Simulation summary

formula & symmetry & system & theory & calculated band-gap energy [eV] \\
\hline
Mg2Pd5P2 & P4/mmm & - & HSE & 0.00 \\
Al3AsSb2 & Cm & - & HSE & 0.00 \\
Li2TlGaSe4 & Aem2 & - & CAM-B3LYP & 4.22 \\
Ti4GaS8 & F-43m & - & optB86b-vdW & 0.00 \\
C5H3I2N & Fmm2 & uniaxially strained by +0.75% along [100] & HSE06+D3 & 4.17 \\
RbBrI6 & C2/m & on the lattice of CsBrI6 & HSE & 1.67 \\
ordered Mg0.25Cd0.25Zn0.5Te & Amm2 & - & ωB97X & 6.21 \\
WIr7 & Fm-3m & - & HSE & 0.00 \\
Pt2Ni & P-3m1 & - & WC & 0.00 \\
ordered SrHf0.5Zr0.5Sb2 & P2/m & - & SCAN+rVV10 & 0.00 \\
Cr4ZrSe8 & P-3m1 & (0001)-plane biaxial strain: +2.25%, cell clamped out of plane & HSE & 0.00 \\
Ir2NiCuAl4 & Amm2 & - & r²SCAN & 0.00 \\